First-principles data

| Compound | Space group | Case | Functional | Remark | Result |
|---|---|---|---|---|---|
| 4H-CSi | - | defect pair of a chlorine-on-carbon substitution and a gallium-on-silicon substitution, 4H polytype, charge 0, on the Si site with 4 C at 1.89 to 1.90 Å and the C site with 4 Si at 1.88 to 1.90 Å, atom: Ga with 3 C at 1.93 to 1.94 Å and 1 Cl at 2.35 Å, part of the defect | r2SCAN ΔSCF | such values missed their lab check, which had only other elements | Ga 2p XPS chemical shift vs. Ga on the Si site (q = -1) 1.40 eV; Ga 2p initial-state CLS vs. Ga_Si (q = -1) 1.37 eV; final-state component of the Ga 2p CLS (vs. Ga_Si with q = -1) 0.03 eV |
| amorphous In-Ga oxide (In:Ga = 1:5) | - | Ga atom (neighbours O at 1.87, 1.93, 1.97 and 2.02 Å; H at 1.67 Å; nearest metal Ga at 2.82 Å; 1.67 Å from the defect) at an O vacancy with two H 3.9 and 4.1 Å away (charge 0; as two H on metals; the missing O was bonded to 3 Ga; the metals nearest to the vacant site are Ga at 2.1 Å, Ga at 2.1 Å, Ga at 2.8 Å, Ga at 2.9 Å and Ga at 2.9 Å) | LAK ΔSCF on r2SCAN geometries | not checked against measurements; a learned potential made the glass; includes a lasting rearrangement of the glass | Ga 2p XPS binding energy shift vs. the mean over Ga atoms in the defect-free film -0.27 eV |
| Ga₂O₃ (amorphous) | - | Ga atom (neighbours O at 1.84, 1.89, 1.94, 2.00 and 2.05 Å; nearest metal Ga at 3.04 Å; 2.52 Å from the defect) at interstitial H (charge +1; as a hydroxyl; nearest metals Ga at 2.4 Å, Ga at 2.5 Å, Ga at 3.0 Å, Ga at 3.1 Å and Ga at 3.2 Å) | r2SCAN ΔSCF | not checked against measurements; a learned potential made the glass; without the cell's charged background, about 0.2 eV higher per unit of positive charge | Ga 2p XPS binding energy shift vs. the mean over Ga atoms in the defect-free film 0.40 eV |
| amorphous InGaZnO_x (In/Ga/Zn molar ratio 1/4/1) | - | Ga atom (with a share of the trapped electrons; neighbours O at 1.89, 1.90 and 1.93 Å; nearest metal In at 2.76 Å; 2.39 Å from the defect) at interstitial H (charge -1; as a hydroxyl; nearest metals Ga at 2.4 Å, Zn at 2.4 Å, Ga at 2.5 Å, Ga at 2.5 Å and In at 2.8 Å) | LAK ΔSCF on r2SCAN geometries | not checked against measurements; a learned potential made the glass; metals trap two of the electrons, and in HSE06 such forms are almost never as stable as charge +1; without the cell's charged background, about 0.2 eV higher per unit of positive charge | Ga 2p XPS binding energy shift vs. the mean over Ga atoms in the defect-free film -0.35 eV |
| GaN/Si₃N₄ heterostructure formed on the polar surfaces of GaN | - | Ga atom (bonded to 3 N at 1.92 to 1.93 Å; 2.0 Å from the defect's centre; 5.9 Å into the GaN from the interface at the Ga face (0001) of GaN) at an N vacancy (charge +1; 6.0 Å into the GaN from the interface at the N face (000-1) of GaN) in a stack | HSE06 ΔSCF | atoms' shifts narrowly missed their lab check; one small model of the interface | ΔEB(Ga 2p) relative to the same atom in the defect-free system 0.64 eV |
| pseudomorphic Al0.25Ga0.75N on GaN(0001) | - | Ga atom (bonded to 4 N at 1.88 to 2.34 Å; 2.0 Å from the defect's centre; 0.9 Å into the GaN from the interface at the N face (000-1) of GaN) at interstitial H (charge +1; 2.8 Å into the GaN from the interface at the N face (000-1) of GaN) in a stack | HSE06 ΔSCF | atoms' shifts narrowly missed their lab check; one small model of the interface; the alloy is an ordered stand-in | ΔEB(Ga 2p) relative to the same atom in the defect-free system 1.13 eV |
| amorphous ternary oxide containing gallium and zinc in a mole ratio of 5 to 1 | - | Ga atom (with a share of the trapped electrons; neighbours O at 1.85, 1.90 and 1.95 Å; nearest metal Ga at 2.39 Å; 1.49 Å from the defect) at an O vacancy (charge 0; the missing O was bonded to 3 Ga; nearest metals Ga at 1.5 Å, Ga at 1.6 Å, Ga at 2.8 Å, Ga at 3.1 Å and Ga at 3.7 Å) | r2SCAN ΔSCF | not checked against measurements; a learned potential made the glass | Ga 2p XPS binding energy shift vs. the mean over Ga atoms in the defect-free film -0.21 eV |
| zinc-blende GaAs | F-43m | As on Ga's site next to B on Ga's site, charge +2, atom: Ga with 4 As at 2.43 to 2.50 Å, 3.9 Å from the defect | r2SCAN ΔSCF | such values missed their lab check, which had only other elements; one k-point can split like atoms by about 0.3 eV | Ga 2p core-level shift (CLS) referenced to the ideal bulk crystal 0.51 eV; initial-state Ga 2p binding-energy shift with respect to the pristine crystal 0.53 eV; final-state contribution to the Ga 2p core-level shift relative to the perfect crystal -0.02 eV |
| amorphous ternary oxide containing gallium and zinc in a mole ratio of 2 to 1 | - | Ga atom (with a share of the trapped electrons; neighbours O at 1.89, 1.89 and 1.92 Å; nearest metal Ga at 2.51 Å; 1.46 Å from the defect) at an O vacancy (charge 0; the missing O was bonded to 2 Ga and 1 Zn; nearest metals Ga at 1.5 Å, Ga at 1.6 Å, Zn at 3.3 Å, Ga at 3.3 Å and Ga at 3.5 Å) | r2SCAN ΔSCF | not checked against measurements; a learned potential made the glass | Ga 2p XPS binding energy shift vs. the mean over Ga atoms in the defect-free film -0.66 eV |